DFT results

* MnCo₃Ga₂ intermetallic [Cmmm], (010)-oriented surface, t_film = 5.9 Å: PBEsol D(E) averaged from about 0.2 eV below to about 0.2 eV above EF 0.749 states/eV per atom, spin polarisation near the Fermi level 5.75 %, largest on-site spin moment 2.461 Bohr magnetons
* V4W [R-3m]: r²SCAN+SOC D(E) averaged from about 0.2 eV below to about 0.2 eV above EF 1.402 states/eV per atom
* lutetium ruthenium germanide Lu₃Ru₂Ge₃ [Cmcm], (010)-oriented surface, t_film = 10.5 Å: PBEsol D(E) averaged from about 0.2 eV below to about 0.2 eV above EF 0.535 states/eV per atom
* HfTaSi, (100) film, about 11 Å thick (on the ordered crystal's own axes), with Zr for the outermost Ta: PBEsol D(E) averaged from about 0.2 eV below to about 0.2 eV above EF 0.758 states/eV per atom
* indium selenide In₃Se₄ [C2/m], (110)-oriented surface, t_film = 3.8 Å: r²SCAN+SOC (remark: doubtful: a missing or small moment may come from starting with too little spin, or none) D(E) averaged from about 0.2 eV below to about 0.2 eV above EF 0.796 states/eV per atom
* Fe₄Co₃ intermetallic [R-3m], (0001)-oriented surface, t_film = 17.0 Å: v2-sregTM (remark: doubtful) D(E) averaged from about 0.2 eV below to about 0.2 eV above EF 0.556 states/eV per atom, spin polarisation near the Fermi level -41.68 %
* Rh₄Pd intermetallic [Immm], (001)-oriented surface, t_film = 13.5 Å: r2SCAN D(E) averaged from about 0.2 eV below to about 0.2 eV above EF 1.641 states/eV per atom
* theta-Al₂Cu [I4/mcm], (101)-oriented surface, t_film = 9.4 Å: LDA D(E) averaged from about 0.2 eV below to about 0.2 eV above EF 0.408 states/eV per atom
* titanium molybdenum carbide TiMoC [R3m], (11-20)-oriented surface, t_film = 4.5 Å: HSE06 D(E) averaged from about 0.2 eV below to about 0.2 eV above EF 0.677 states/eV per atom
* titanium lead oxide Ti₆Pb₂O [P-3m1], (10-10)-oriented surface, t_film = 20.6 Å: LDA D(E) averaged from about 0.2 eV below to about 0.2 eV above EF 1.122 states/eV per atom
* FeCN2 [P63/mmc], (11-20) surface, 6.1 Å film: PBEsol (remark: not the ground state) D(E) averaged from about 0.2 eV below to about 0.2 eV above EF 0.470 states/eV per atom, spin polarisation near the Fermi level -28.66 %, largest on-site spin moment 2.533 Bohr magnetons
* yttrium scandium sulfide YSc₅S₆ [C2/m], (010)-oriented surface, t_film = 16.5 Å: PBEsol D(E) averaged from about 0.2 eV below to about 0.2 eV above EF 0.462 states/eV per atom